Calculated properties

crystal & symmetry & system & theory & remark & result & experiment \\
\hline
orthorhombic manganese nickel phosphide MnNiP & Pnma & - & PBEsol & - & calculated bandgap energy 0.00 eV & - \\
tin platinum sulfide SnPtS$_4$ & - & two-dimensional structure, in-plane ε$_{xx}$ = ε$_{yy}$ = -1% & PBE & - & mean nearest-neighbour (NN) spacing 2.431 Å; separation of the outermost nuclei along the surface normal 2.842 Å; minimum distance from S to its nearest neighbors 2.403 Å; longest S bond length in the first coordination shell 2.577 Å & - \\
monoclinic AlBP$_2$ & Cm & - & PBEsol & - & theoretical density 2.501 g/cm3; mean nearest-neighbour (NN) spacing 2.047 Å; length of lattice vector a 14.33 Å; b-axis length 3.290 Å; lattice parameter c 10.28 Å; angle β between the conventional lattice vectors a and c 124.9 ° & - \\
SbI3 & - & sheet, -0.8% biaxial strain in its plane & r²SCAN & without LO-TO splitting & highest optical phonon frequency at Γ 181 1/cm & - \\
Ti4AgCu3 & Amm2 & +1% biaxial strain in the (001) plane & PBE & - & V/N 15.3 Å³/atom & - \\
cubic cadmium sulfide & F$\bar{4}$3m & using the CdSe cell parameters & r²SCAN & - & bulk modulus 32 GPa & unstrained CdS (hexagonal, P63mc): bulk modulus 59 GPa (293 K, polycrystal average from single-crystal data) \\
orthorhombic ordered Sc$_{0.5}$In$_{0.25}$Al$_{0.25}$N & Cmmm & +2% axial strain along [100] at fixed cross-section & LAK & - & orientationally averaged effective hole mass (harmonic average) 0.357 m₀; total energy per atom referenced to zero strain 5.717 meV per atom; uniaxial tensile stress (negative in compression) 8.247 GPa & - \\
Mg3Sb2As2P2 & Cmm2 & - & PBEsol & - & D(E) averaged from about 0.2 eV below to about 0.2 eV above E$_F$ 0.253 states/eV per atom & - \\
Cu3Au-type Pt$_3$Sn & - & under 4 GPa pressure & PBE & - & calculated bandgap energy 0.00 eV & - \\
quartz (silica) & P3$_2$21 & -2.4% equibiaxial strain in (0001) & PBEsol & - & min. optical phonon freq. at Γ (imag. as negative) 129.8 1/cm; direction-averaged optical dielectric constant 2.545; direction-averaged n(0) 1.595; birefringence (n$_e$ − n$_o$) 0.019 & unstrained SiO2 (quartz, P3121): size of the birefringence 0.00918 (single crystal, at 550 nm); unstrained SiO2 (α-quartz, P3121): electronic permittivity 2.4, refractive index 1.5442 (at 589.2 nm) \\
RbK5Cl6 & C2/m & +2.25% biaxial strain in (100), no Poisson relaxation & PBE+D3 & - & orientationally averaged effective hole mass (harmonic average) 1.889 m₀; total energy per atom referenced to zero strain 3.534 meV per atom; mean in-plane stress (negative in compression) 0.717 GPa & - \\
rhombohedral ordered MgGe$_{0.5}$Si$_{0.5}$O$_3$ & R3 & R3 ordering, 12% unlike pairs & PBE & - & average electron effective mass 0.35 m₀ & - \\
rhombohedral ordered ZnSn$_{0.5}$Ge$_{0.5}$O$_3$ & R3 & - & optB88-vdW & - & V/N 11.1 Å³/atom & - \\
zinc-blende AlAs & F-43m & +2% biaxial strain in the (111) plane & HSE06@PBE & - & calculated E$_g$ (direct) 2.127 eV & unstrained AlAs (F-43m): smallest direct gap 3.02 eV \\
monoclinic chromium(II) fluoride & P2$_1$/c & - & PBEsol+U & - & calculated bandgap energy 2.46 eV & - \\
CaPbZr2O6 & Pmm2 & - & PBEsol & doubtful: it includes the strain energy of another functional's geometry & formation enthalpy -2.90 eV atom⁻¹ & - \\